CuNi2Co2 (P-3m1) | r2SCAN | mass per unit volume 9.23 g/cm3 | energy relative to competing phases 31 meV atom⁻¹ | cohesive energy 4.52 eV atom⁻¹ | DOS at the Fermi level 0.63 per eV per atom
IrNi2 (Immm) | r2SCAN | mass per unit volume 14.29 g/cm3 | energy relative to competing phases 32 meV atom⁻¹ | cohesive energy 5.43 eV atom⁻¹ | DOS at the Fermi level 0.82 per eV per atom